Calculated properties

According to r2SCAN+rVV10, Cs2Hg2CrBr4 (I4/mmm) has an EFG tensor eigenvalue V_zz for Cs of -0.37 ×10²¹ V/m², a η of the EFG at Cs of 0.09, a Cs quadrupolar coupling constant C_Q (absolute value) of 0.030 MHz, a highest pure quadrupole resonance frequency of cesium of 0.006 MHz, an EFG tensor eigenvalue V_zz for Cr of -2.90 ×10²¹ V/m² and a η of the EFG at Cr of 0.00.
According to r2SCAN+rVV10 shifted to the HSE06 gap, C12H14BrNO2 (P2_1) has a threshold energy for direct absorption of 1 per micrometer of 4.09 eV, a computed E_onset − E_g of 0.12 eV, a threshold energy for direct absorption of 10 per micrometer of 4.64 eV, an α_dir(589 nm) of 0.00 per μm and a η_max of an ideal 0.5 μm thick solar cell (direct transitions only) of 0.0 %.
According to DFT (r2SCAN), ZrPd6Zn (P4/mmm) has a zirconium 4d density of states at the Fermi energy per eV per zirconium atom of 0.38, a palladium 4d density of states at the Fermi energy per eV per palladium atom of 0.49 and a zinc 3d density of states at the Fermi energy per eV per zinc atom of 0.009.
At the DFT (r2SCAN) level, InS (R-3m) shows an average Bader volume per In atom of 21.2 Å³ and an average Bader volume per S atom of 26.4 Å³.
According to DFT (r2SCAN), CaAg3F6 (Cmmm) has an E_form of -2.1 eV per atom.
According to DFT (r2SCAN), Y4CoZn (C2/c) has a shortest Y–Co distance of 2.72 angstrom and a shortest Y–Zn distance of 3.04 angstrom.
At the DFT (r2SCAN) level, Co2Zr3B2N3 (I4/mmm) shows a magnetic moment of 0.0 Bohr magnetons per atom.
At the r2SCAN shifted to the HSE06 gap level, Rb3IO4 (Imm2) shows a static index of refraction (electronic only) of 1.73, a high-frequency dielectric constant ε_∞ of 2.99, a refractive index at 589 nm of 1.77, a Δn (long-wavelength limit) of 0.142, a Δn at 589 nm of 0.163 and an Abbe number of 26.
According to r2SCAN+rVV10, C14H14O2Se (P-1) has a volume of 10 Å3/atom.
According to hybrid DFT (HSE06), C8H18N4O4 (P21/c) has a computed direct gap E_g^dir of 4.58 eV and a computed energy gap including spin-orbit interaction of 4.58 eV.
According to r2SCAN+U, Ra2Fe(HP2O7)(P2O7) (P1) has a molecular-field ordering temperature of 3.8 K, a Curie-Weiss temperature θ_CW of -3.8 K, a magnon bandwidth of 0.39 meV, a speed of the fastest magnons of 0.29 km/s and a minimum spin-wave velocity of 0.03 km/s.
At the DFT (r2SCAN) level, Ca12Be17O29 (F-43m) shows an average Bader volume per Ca atom of 11.7 Å³, an average Bader volume per Be atom of 1.5 Å³ and an average Bader volume per O atom of 16.3 Å³.
At the r2SCAN + spin-orbit coupling level, TiWFe4 (F-43m) shows a spin magnetization of 1.33 T.
According to r2SCAN+rVV10, NH4CH2NS2 (Pca2_1) has a pressure coefficient of the band gap dE_g/dP of -80.2 meV/GPa, a computed change in band gap per unit volumetric strain of 1.27 eV, a computed logarithmic volume derivative of the minimum direct bandgap of 1.32 eV and an inverse volume compressibility of 15.9 GPa.
At the DFT (r2SCAN) level, ZnPt2RhO6 (Cmmm) shows a R at λ = 450 nm of 37 %, a R at λ = 550 nm of 29 %, a R at λ = 633 nm of 32 % and a R at λ = 650 nm of 31 %.
At the DFT (r2SCAN) level, CsGdO2 (R-3m) shows a valence-band separation E_v1 − E_v2 within the VBM spin channel of 0.00 eV.
At the r2SCAN+rVV10 shifted to the HSE06 gap level, C16H6O8Pb2 (C2/m) shows a n (λ = 589 nm, E at 9° to a) of 1.74, a refractive index at 589 nm for light polarized along b of 2.19 and a n(589 nm) nearly ⊥ ab of 2.31.
According to r2SCAN+U, K3LiCr2Cl9 (P-3m1) has an effective mass of electrons of 1.00 m_e.
According to DFT (r2SCAN), Ti3Co2Au (P4/mmm) has a volume scaling exponent of the magnetic moment of 1.67 and an inverse volume compressibility of 153 GPa.
According to DFT (r2SCAN), FeAlB (Pmma) has a g(E_F) of 0.33 per eV per atom.
According to DFT (r2SCAN), SrScSi (P4/nmm) has a shear modulus of 33.0 GPa, a modulus of elasticity of 79.6 GPa, a Poisson ratio (ν) of 0.21, a ρ_calc of 3.27 g cm⁻³, an inverse volume compressibility of 45.2 GPa and a universal anisotropy factor A_U of 0.22.
According to r2SCAN+rVV10 shifted to the HSE06 gap, KSr2ScCl8 (P2/m) has a threshold energy for direct absorption of 1 per micrometer of 5.38 eV, a computed E_onset − E_g of 0.09 eV, a threshold energy for direct absorption of 10 per micrometer of 5.70 eV, an α_dir(589 nm) of 0.00 per μm and a η_max of an ideal 0.5 μm thick solar cell (direct transitions only) of 0.0 %.
According to hybrid DFT (HSE06), Ta3TeIBr6 (P3m1) has a computed band gap of 1.5 eV.
According to DFT (r2SCAN), LiEu4B3N6 (Im-3m) has a saturation magnetization of 1.66 T and a Fermi-level spin polarization of 100 %.
According to r2SCAN+U shifted to the HSE06 gap, Mg14ZnNiO16 (Pmmm) has a static index of refraction (electronic only) of 1.73, a high-frequency dielectric constant ε_∞ of 2.99, a refractive index at 589 nm of 1.75, a Δn (long-wavelength limit) of 0.014, a Δn at 589 nm of 0.016 and an Abbe number of 57.
At the hybrid DFT (HSE06) level, Ca2MnPtO6 (C2/m) shows a highest Mn on-site moment magnitude within atom-centered spheres of 2.66 Bohr magnetons.
According to DFT (r2SCAN), VRh3Pt2 (Cmmm) has a vanadium 3d density of states at the Fermi energy per eV per vanadium atom of 0.71, a rhodium 4d density of states at the Fermi energy per eV per rhodium atom of 0.84 and a platinum 5d density of states at the Fermi energy per eV per platinum atom of 0.62.
At the r2SCAN+rVV10 level, CoNb3Se8 (Pmm2) shows an E_form of -0.8 eV per atom.
At the DFT (r2SCAN) level, La4Zn2O (I4/mmm) shows an elastic stiffness C11 of 104 GPa, an elastic stiffness C12 of 26.7 GPa, an elastic stiffness C13 of 41.7 GPa, an elastic stiffness C33 of 92.0 GPa, an elastic stiffness C44 of 13.9 GPa and an elastic stiffness C66 of 29.7 GPa.
At the DFT (r2SCAN) level, NaCoMnSe3 (P21/m) shows an EFG tensor eigenvalue V_zz for Na of 0.51 ×10²¹ V/m², a η of the EFG at Na of 0.73, a Na quadrupolar coupling constant C_Q (absolute value) of 1.27 MHz, a highest pure quadrupole resonance frequency of sodium of 0.689 MHz, an EFG tensor eigenvalue V_zz for Co of 3.79 ×10²¹ V/m² and a η of the EFG at Co of 0.64.
At the r2SCAN+U level, perovskite NdNiO3 (Pnma) shows an E_form of -2.4 eV per atom.
According to r2SCAN+rVV10 shifted to the HSE06 gap, KLiSbCl6 (P-31c) has a computed E_onset − E_g of 2.07 eV, a threshold energy for direct absorption of 10 per micrometer of 4.81 eV, an α_dir(589 nm) of 0.00 per μm and a η_max of an ideal 0.5 μm thick solar cell (direct transitions only) of 1.1 %.